Calculated properties

RuPdSi2 (P21) was studied in r2SCAN meta-GGA, where its density equals 8.258 g/cm3, its average nearest-neighbor distance equals 2.455 angstrom, its unit-cell parameter a equals 4.730 angstrom, its unit-cell edge length b equals 4.727 angstrom, its cell parameter along the c axis equals 4.744 angstrom and its conventional unit cell angle β equals 91.77 °.